Rb3WO3F3 (R3); optB88-vdW; minimum optical phonon frequency ω_min at the Γ point (imaginary modes negative) 47.89 cm^-1